Simulation summary

bare Ir(111), surface Ir atom (bonded to H and 9 Ir; level with the adsorbate-free surface's top heavy atom; one of 2 alike) beside reacted SiH2Cl2 (split into Cl2Si (on Ir) and 2 × H (on Ir)), coverage 0.98 per nm²
functional: r²SCAN ΔSCF on r²SCAN+rVV10 geometries
remark: its lab check passed, but had no case like this; other products may be lower
Fermi-referenced Ir 4f7/2 XPS binding energy calibrated to a single measured peak: 60.37 eV
ΔEB(Ir 4f7/2) relative to the substrate line: -0.44 eV
Ir 4f7/2 BE shift from the substrate line (initial-state part only): -0.46 eV
final-state (screening) contribution to the Ir 4f7/2 binding energy shift from the substrate line: 0.02 eV